Simulation summary

We ran r2SCAN ΔSCF on fluorine at the oxygen position paired with boron at the beryllium position in bromellite (beryllium monoxide) (charge -2, atom: Be with 2 O at 1.65 to 1.67 Å, 1 F at 1.73 Å and 1 B at 1.90 Å, 1.7 Å from the defect) (remark: such values missed their lab check, which had only other elements) and found that its Be 1s BE shift vs. pristine crystal is -2.03 eV.